Computed values

We ran HSE06 on the complex formed by Al on the Y site and a H interstitial in cubic yttrium oxide (charge 0, spin 1/2, on the Y site with 6 O at a mean 2.28 Å, about C1 symmetry, nucleus: H with 1 O at 1.90 Å and 4 Y at 2.27 to 2.70 Å, part of the defect and with the most spin) (remark: this charge is never the stable one) and found that its principal ¹H hyperfine value (smallest in size) is 955 MHz, its principal ¹H hyperfine value (middle in size) is 960 MHz and its principal ¹H hyperfine value (largest in size) is 961 MHz.